At the HSE level, a Cu-on-In antisite (CuIn) in CuAu-ordered CuInS2 [P-4m2] shows a ZPL position for hole capture by a center of charge -2 of 0.82 eV, a relaxation energy for hole capture in charge state -2 of 0.09 eV, a luminescence band maximum for radiative capture of a hole by the defect with charge -2 of 0.74 eV and a PL band width W(300 K) for hole capture by the -2 state of 0.16 eV.